Calculated properties

According to DFT-r2SCAN, a Ga atom (bonded to 4 O; 3.55 Å from the defect) at an O vacancy holding two H (charge +2; as one H on metal and a hydroxyl; the missing O was bonded to 2 In, 1 Ga and 1 Zn; nearest metals In at 2.0 Å, Zn at 2.1 Å, Ga at 2.3 Å, In at 2.8 Å and Zn at 3.2 Å) in amorphous InGaZnO₄ (remark: not checked against measurements; a learned potential made the glass; without the cell's charged background, about 0.2 eV higher per unit of positive charge; with the core hole its sign may differ) has an initial-state Ga 1s core-level binding energy shift relative to the Ga average in the defect-free film of -0.02 eV and a Ga 1s binding energy shift in the initial-state approximation, relative to the same atom without the defect of 0.07 eV.